When an In atom (bonded to 5 O at 2.06 to 2.23 Å) in InGaZnO4 in a low-density amorphous state at 4.75 g/cm³ (defect-free, quenched sample 3) is calculated with HSE06 on r²SCAN geometries (remark: such values missed their lab check, which had only other elements; a learned potential made the glass), the quadrupole coupling C_Q of ¹¹⁵In is -180 MHz.